Ta2VRe2 (Cmcm) by r²SCAN -> ΔH_f -0.41 eV atom⁻¹
AlSe₂O₅F (P2/c) by r2SCAN+D4 -> ΔH_f -1.71 eV atom⁻¹
Mn₉As₃Te₄ (I4̄m2) by r²SCAN -> ΔH_f -0.47 eV atom⁻¹
LiGaAl₂SnAs₄ (R3m) by r²SCAN -> ΔH_f -0.50 eV atom⁻¹
Cs₃In₁₃As₁₀ (R3m) by r2SCAN+rVV10 -> ΔH_f -0.37 eV atom⁻¹
Ta₅Nb₄Ni₂₈ (C2/m) by r²SCAN -> ΔH_f -0.30 eV atom⁻¹
Mg₂Cu₃Zn (R3̄m) by r²SCAN -> ΔH_f -0.18 eV atom⁻¹
HfSn₃O₈ (Immm) by r²SCAN -> ΔH_f -2.33 eV atom⁻¹
RbCu₃O₂ (C2/m) by HSE -> ΔH_f -0.75 eV atom⁻¹
LiPd₂Ga (P6₃/mmc) by r²SCAN -> ΔH_f -0.52 eV atom⁻¹
LiBeP (F4̄3m) by r2SCAN+rVV10 -> ΔH_f -0.58 eV atom⁻¹
ScIrS₃ (R3̄) by r²SCAN -> ΔH_f -1.25 eV atom⁻¹
Ti₃P₂Se (P6₃/mmc) by r²SCAN -> ΔH_f -1.26 eV atom⁻¹
K₃Mn₂O₈ (R3̄m) by GGA-PBEsol -> ΔH_f -1.68 eV atom⁻¹
LiCo₄GaO₈ (P6₃mc) by r2SCAN+U -> ΔH_f -1.49 eV atom⁻¹
BiTiVO₆ (P2₁2₁2) by r²SCAN -> ΔH_f -2.46 eV atom⁻¹